one Ca atom on free-standing monolayer 1H-MoSe2 with one Se vacancy in the upper face | HSE06+rVV10 on r²SCAN+rVV10 geometries (remark: the same calculation in r2SCAN+rVV10 missed its lab check) | binding energy (at its deepest site, against the free atom, positive if bound): 4.06 eV | energy relative to the free atom (at the transition state for passing through): 1.31 eV
one Ag atom on free-standing monolayer h-BN with a six-atom hole (one ring) whose 6 rim atoms each carry one H | HSE06+rVV10 on r²SCAN+rVV10 geometries (remark: the same calculation in r2SCAN+rVV10 missed its lab check) | binding energy (at its deepest site, against the free atom, positive if bound): 0.21 eV | energy relative to the free atom (at the transition state for passing through): 0.85 eV | energy relative to an adatom on the pristine sheet (at its deepest site): -0.03 eV | energy relative to an adatom on the pristine sheet (at the transition state for passing through): 1.02 eV
Zn single atom + V_S(top) in free-standing GaS monolayer | RPBE on r²SCAN+rVV10 geometries (remark: the same calculation in r2SCAN+rVV10 missed its lab check; may not be converged; a lower state that displaces an atom of the sheet isn't counted) | binding energy (at its deepest site, against the free atom, positive if bound): -0.60 eV | energy relative to an adatom on the pristine sheet (at its deepest site): 0.51 eV
single-atom Sr on a free-standing graphene monolayer with a 4-atom vacancy (central C + 3 first neighbours) | RPBE on r²SCAN+rVV10 geometries (remark: the same calculation in r2SCAN+rVV10 missed its lab check) | binding energy (at its deepest site, against the free atom, positive if bound): 3.07 eV | energy relative to the free atom (at the transition state for passing through): -0.54 eV | energy relative to an adatom on the pristine sheet (at its deepest site): -2.71 eV | energy relative to an adatom on the pristine sheet (at the transition state for passing through): -0.18 eV
Pd/1T-TiS2 monolayer with one upper-face S monovacancy (one Pd atom, no substrate) | HSE06+rVV10 on r²SCAN+rVV10 geometries (remark: the same calculation in r2SCAN+rVV10 missed its lab check) | binding energy (at its deepest site, against the free atom, positive if bound): 2.95 eV | energy relative to the free atom (at the transition state for passing through): -2.03 eV | energy relative to an adatom on the pristine sheet (at its deepest site): 0.18 eV | energy relative to an adatom on the pristine sheet (at the transition state for passing through): 1.10 eV
one Co atom on free-standing single-layer h-BN with a tetravacancy (one N and its three neighbours) having 6 H-terminated rim atoms, one H each | rev-vdW-DF2 on r²SCAN+rVV10 geometries (remark: the same calculation in r2SCAN+rVV10 missed its lab check) | binding energy (at its deepest site, against the free atom, positive if bound): 0.62 eV | energy relative to the free atom (at the transition state for passing through): 0.05 eV | energy relative to an adatom on the pristine sheet (at its deepest site): -0.07 eV | energy relative to an adatom on the pristine sheet (at the transition state for passing through): 0.61 eV
cubic Cu (Fm-3m), Al_Cu + B_i defect complex, 108-site supercell, 2.15 Å apart, sharing 4 host neighbours, B beside 5 Cu | PBEsol on rescaled r²SCAN geometries (remark: not checked against measurements; the lone B has another site of nearly the same energy) | binding energy (positive if they attract): -0.299 eV
Mo/1T-PtSe2 monolayer with one upper-face Se monovacancy (one Mo atom, no substrate) | RPBE on r²SCAN+rVV10 geometries (remark: the same calculation in r2SCAN+rVV10 missed its lab check; a lower state that displaces an atom of the sheet isn't counted) | binding energy (at its deepest site, against the free atom, positive if bound): 3.31 eV | energy relative to an adatom on the pristine sheet (at its deepest site): -2.15 eV
isolated cesium atom on a free-standing hexagonal BN monolayer with a quadruple vacancy, formed by removing one N atom and the three atoms bonded to it | rev-vdW-DF2 on r²SCAN+rVV10 geometries (remark: the same calculation in r2SCAN+rVV10 missed its lab check) | binding energy (at its deepest site, against the free atom, positive if bound): 3.69 eV | energy relative to the free atom (at the transition state for passing through): -1.99 eV | energy relative to an adatom on the pristine sheet (at its deepest site): -3.39 eV | energy relative to an adatom on the pristine sheet (at the transition state for passing through): -1.69 eV
tetragonal Al2 Cu1 (I4/mcm), C_i-H_i defect pair, θ phase structure, 96-site supercell, 4.55 Å apart, sharing no host neighbours, C beside 4 Al, H beside 2 Al | DFT (r2SCAN) (remark: not checked against measurements) | binding energy (positive if they attract): 0.024 eV
Y single atom on a free-standing 1H-TaS2 monolayer with a single O-for-S substitution in the top S layer | r²SCAN+rVV10 on rev-vdW-DF2 geometries (remark: this method missed its lab check; noisy, as this method makes the sheet falsely magnetic) | binding energy (at its deepest site, against the free atom, positive if bound): 7.33 eV | energy relative to the free atom (at the transition state for passing through): -2.86 eV | energy relative to an adatom on the pristine sheet (at its deepest site): -0.81 eV | energy relative to an adatom on the pristine sheet (at the transition state for passing through): 3.66 eV
one Y atom on free-standing monolayer 1H-WS2 with two S vacancies, one in each face and as close as they can be | HSE06+rVV10 on r²SCAN+rVV10 geometries (remark: the same calculation in r2SCAN+rVV10 missed its lab check) | binding energy (at its deepest site, against the free atom, positive if bound): 5.14 eV | energy relative to the free atom (at the transition state for passing through): 1.16 eV | energy relative to an adatom on the pristine sheet (at its deepest site): -3.30 eV | energy relative to an adatom on the pristine sheet (at the transition state for passing through): 3.00 eV
one Y atom on free-standing monolayer GaS with one S vacancy in the upper face | RPBE on r²SCAN+rVV10 geometries (remark: the same calculation in r2SCAN+rVV10 missed its lab check; may not be converged; a lower state that displaces an atom of the sheet isn't counted) | binding energy (at its deepest site, against the free atom, positive if bound): 3.27 eV | energy relative to an adatom on the pristine sheet (at its deepest site): -2.12 eV
single Na atom on free-standing graphene with a six-atom hole (one ring) | RPBE on r²SCAN+rVV10 geometries (remark: the same calculation in r2SCAN+rVV10 missed its lab check) | binding energy (at its deepest site, against the free atom, positive if bound): 3.09 eV | energy relative to an adatom on the pristine sheet (at its deepest site): -2.65 eV
one Cu atom on suspended single-layer 1H-MoSe2 with two vertically aligned Se vacancies, one per face | r²SCAN+rVV10 (remark: this method missed its lab check) | binding energy (at its deepest site, against the free atom, positive if bound): 3.11 eV | energy relative to the free atom (at the transition state for passing through): -1.10 eV | energy relative to bulk Cu (at its deepest site): 1.03 eV | energy relative to bulk Cu (at the transition state for passing through): 3.03 eV | energy relative to an adatom on the pristine sheet (at its deepest site): -1.49 eV | energy relative to an adatom on the pristine sheet (at the transition state for passing through): 0.52 eV
lone palladium adatom on suspended monolayer graphene with a subnanometre pore of one missing C6 ring, its 6 rim atoms replaced by nitrogen | rev-vdW-DF2 on r²SCAN+rVV10 geometries (remark: the same calculation in r2SCAN+rVV10 missed its lab check) | binding energy (at its deepest site, against the free atom, positive if bound): 3.33 eV | energy relative to an adatom on the pristine sheet (at its deepest site): -2.03 eV
one Zr atom on free-standing graphene with a six-atom hole (one ring) whose 6 rim atoms each carry one H | HSE06+rVV10 on r²SCAN+rVV10 geometries (remark: the same calculation in r2SCAN+rVV10 missed its lab check; a site away from the opening is lower) | binding energy (at its deepest site, against the free atom, positive if bound): 2.40 eV | energy relative to an adatom on the pristine sheet (at its deepest site): -0.40 eV
one Ru atom on free-standing graphene with a six-atom hole (one ring) whose 6 rim atoms each carry one F | HSE06+rVV10 on r²SCAN+rVV10 geometries (remark: the same calculation in r2SCAN+rVV10 missed its lab check; a lower state that displaces an atom of the sheet isn't counted; a site away from the opening is lower) | binding energy (at its deepest site, against the free atom, positive if bound): 1.37 eV | energy relative to an adatom on the pristine sheet (at its deepest site): -0.01 eV
one Li atom on free-standing monolayer 1H-WS2 with a vacancy of one W and all its six S neighbours | HSE06+rVV10 on r²SCAN+rVV10 geometries (remark: the same calculation in r2SCAN+rVV10 missed its lab check; the empty opening is metastable) | binding energy (at its deepest site, against the free atom, positive if bound): 3.67 eV | energy relative to the free atom (at the transition state for passing through): -3.67 eV | energy relative to an adatom on the pristine sheet (at its deepest site): -2.25 eV | energy relative to an adatom on the pristine sheet (at the transition state for passing through): -2.25 eV
one manganese atom on an unsupported, defect-free monolayer of 1H-WSe2 | HSE06+rVV10 on r²SCAN+rVV10 geometries (remark: the same calculation in r2SCAN+rVV10 missed its lab check) | binding energy (at its deepest site, against the free atom, positive if bound): 0.27 eV | energy relative to the free atom (at the transition state for passing through): 1.16 eV
one Pd atom on free-standing monolayer 1T-PtSe2 with one Se vacancy in the upper face | RPBE on r²SCAN+rVV10 geometries (remark: the same calculation in r2SCAN+rVV10 missed its lab check) | binding energy (at its deepest site, against the free atom, positive if bound): 3.34 eV | energy relative to the free atom (at the transition state for passing through): -0.20 eV | energy relative to an adatom on the pristine sheet (at its deepest site): -1.62 eV | energy relative to an adatom on the pristine sheet (at the transition state for passing through): 1.52 eV
single Cd atom on freestanding 1H-WS2 monolayer with one S vacancy in the top S layer | rev-vdW-DF2 on r²SCAN+rVV10 geometries (remark: the same calculation in r2SCAN+rVV10 missed its lab check) | binding energy (at its deepest site, against the free atom, positive if bound): -0.18 eV | energy relative to the free atom (at the transition state for passing through): 6.90 eV | energy relative to an adatom on the pristine sheet (at its deepest site): 0.35 eV | energy relative to an adatom on the pristine sheet (at the transition state for passing through): 7.06 eV
one Ta atom on free-standing monolayer 1H-MoS2 with O in place of one S of the upper face | HSE06+rVV10 on r²SCAN+rVV10 geometries (remark: the same calculation in r2SCAN+rVV10 missed its lab check; a lower state that displaces an atom of the sheet isn't counted) | binding energy (at its deepest site, against the free atom, positive if bound): 5.09 eV | energy relative to an adatom on the pristine sheet (at its deepest site): -2.16 eV
one Al atom on free-standing monolayer 1H-MoSe2 with a vacancy of one Mo and three of its Se neighbours (cut from the upper face) | HSE06+rVV10 on r²SCAN+rVV10 geometries (remark: the same calculation in r2SCAN+rVV10 missed its lab check) | binding energy (at its deepest site, against the free atom, positive if bound): 4.58 eV | energy relative to the free atom (at the transition state for passing through): -4.23 eV | energy relative to an adatom on the pristine sheet (at its deepest site): -3.10 eV | energy relative to an adatom on the pristine sheet (at the transition state for passing through): -2.74 eV